First-principles data

When a surface Ta atom (bonded to 5 N, and to N of the adsorbate; 0.4 Å below the adsorbate-free surface's top heavy atom; one of 2 alike) beside intact adsorbed W(NtBu)2(NMe2)2 on clean, distorted cubic TaN(100) surface (adsorption density 0.65 nm⁻²) is calculated with PBEsol ΔSCF on r2SCAN+rVV10 geometries (remark: its lab check passed, but had no case like this; the thin slab distorts; the surface is metastable, as it has a lower form; the slab is probably too thin, so it may be 0.4 eV off; at best metastable, as a reacted form is lower; a bond of the surface opens), the Ta 4f7/2 relative binding energy (substrate line set to zero) is -0.21 eV.